| compound | space group | system | theory | remark | ionization energy [eV] | lab value |
|---|---|---|---|---|---|---|
| In2TeS | - | ultrathin sheet | PBE | doubtful | 5.72 | - |
| GeSb2Te4 | R3m | ultrathin sheet, 2 monolayers | r2SCAN+rVV10 | doubtful | 5.21 | - |
| CdCl2-type MnCl2 | - | ultrathin sheet, 1-layer | LDA | not the ground state | 6.33 | - |
| Al6Se5S | - | sheet | PW91 | - | 5.99 | - |
| aluminum gallium nitride (AlGaN2) | R-3m | (10-10) surface plane, 4.3-Å-thick slab | PBEsol | - | 3.98 | - |
| indium gallium oxide (InGaO3) | R-3 | (0001) surface plane, 14.3-Å-thick slab | r2SCAN | - | 6.24 | - |
| berndtite (SnS2) | P-3m1 | ultrathin sheet, 1-layer | PBE+D3 | - | 7.08 | SnS2 (P-3m1): ionisation energy = 6.44 eV (single crystal, 300 K, slight surface contamination, possible band bending, XPS) |
| Cd2SSe | R3m | (11-20) surface, 4.3 Å film | LDA | - | 6.10 | - |
| zinc oxide (ZnO) | - | slab model of the (10-10) surface, ~11 Å thick | PBE | - | 5.82 | - |
| yttrium scandium indium nitride (YScInN3) | - | slab model of the (010) surface, with a thickness of about 7 Å, orientation given in the ordered crystal's own axes | LDA | - | 4.25 | - |
| InGaSSe | - | sheet | PBEsol | doubtful | 5.90 | - |
| manganese nickel chloride (MnNiCl4) | - | In_{Mn} in a sheet, with 25% indium | HSE06 | - | 4.52 | - |
| wurtzite GaN(10-10) | P63mc | 11.2-Å-thick slab | PBE | - | 5.66 | GaN (P63mc): ionisation energy = 7.5 eV (p-type; sum of electron affinity and band gap) |
| B2 CsI(110) | - | 6.4-Å-thick slab | HSE06 | - | 5.68 | CsI (Pm-3m): ionisation energy = 6.45 eV (photoelectric threshold) |
| TlGaSSe | - | neutral Tl-on-Ga antisite in a sheet, 36-atom cell | PBE | doubtful | 5.48 | - |
| Ta2O5 | Cmmm | (010) surface, 19.7 Å film | PBE0@PBE | - | 7.24 | - |